Computed values

formula & case & theory & remark & result \\
\hline
bare Cu2O(111) & reaction AlMe3 → AlMe2* + Me* (dissociative adsorption), 1.24 nm² cell & r2SCAN+rVV10 & the reference surface relaxed to a lower form & length of the new Al-O bond in the product 1.87 Å; length of the new C-Cu bond in the product 1.90 Å \\
clean monoclinic ZrO$_{2}$($\bar{1}$11) & reaction AlMe2(OiPr) → AlMe(OiPr)* + Me* (dissociative adsorption), 1.33 nm² cell & r2SCAN+rVV10 & - & length of the new Al-O bond in the product 1.78 Å; length of the new C-Zr bond in the product 2.28 Å \\